Computed values

Al3In5Ga2As10 [Pm]
functional: HSE06
remark: doubtful: it includes the strain energy of another functional's geometry
In₄GaAs₅–Al₄GaAs₅ mixing energy (Cm endmembers as reference): 4.785 meV atom⁻¹